Computed values

Within r2SCAN meta-GGA, Pd4Zn (space group R-3m) (remark: metallic, and in good metals electrons carry most of the heat) is found to have a bulk over shear modulus of 2.97, a longitudinal sound speed of 4.72 km/s, a transverse sound speed of 2.27 km/s, a mean sound speed of 2.56 km/s, a Debye temperature of 311 K and a minimum lattice thermal conductivity of 0.86 W/(m K).
Within r2SCAN meta-GGA, Ca2NiSn8 (space group P4/mmm) (remark: metallic, and in good metals electrons carry most of the heat) is found to have a bulk over shear modulus of 2.80, a longitudinal sound speed of 3.53 km/s, a transverse sound speed of 1.74 km/s, a mean sound speed of 1.95 km/s, a Debye temperature of 199 K and a minimum lattice thermal conductivity of 0.46 W/(m K).